DFT results

Formula & Case & Method & Remark & Reaction energy (to the separated products) [eV] & Reaction energy (to the separated products, at the best site found) [eV] & Reaction energy (to the adsorbed products, before desorption) [eV] & Desorption energy of the gaseous product [eV] \\
\hline
α-Al₂O₃(0001), hydroxylated, 15.3 bridging OH groups/nm² & reaction O-H* + O-MoF5* → (O)2MoF4* + HF (later ligand exchange; following O-H* + MoF6 → O-MoF5* + HF; the grafted Mo is bonded to one O of the surface), 1.37 nm² cell & r2SCAN+rVV10 & not checked against measurements & 1.13 & 0.56 & 0.44 & 0.70 \\